Simulation summary

We ran DFT-HSE06 on the point defect B_N in c-BN (charge +3, spin 1/2, about C1 symmetry, nucleus: B with 2 N at 1.58 to 1.70 Å and 3 B at 1.67 to 1.87 Å, part of the defect and with the most spin) (remark: this charge is never the stable one) and found that its boron-11 quadrupole coupling constant (QCC) is 2.24 MHz, its asymmetry parameter of the electric-field-gradient (EFG) tensor is 0.08, its site spin magnetisation (Voronoi-cell integration) is 0.321 electrons, its site-projected net spin of s character (PAW sphere) is 0.016 electrons and its atomic p spin population ρp (PAW sphere) is 0.236 electrons.